DFT results

Calculations on the Al<sub>As</sub> defect in monoclinic As<sub>2</sub>Se<sub>3</sub> (C2/m, no. 12) (4i lattice site, nearest-neighbour shell of 6 Se atoms, mean separation 2.68 Å) with hybrid DFT (HSE06) (remark: this charge state isn't settled) yield a nearest-neighbour Al–Se distance, charge state 0 of 2.50 Å, an off-center displacement of Al (charge state 0) of 0.10 Å, a nearest-neighbour Al–Se distance, charge state -2 of 2.49 Å and an off-center displacement of Al (charge state -2) of 0.21 Å.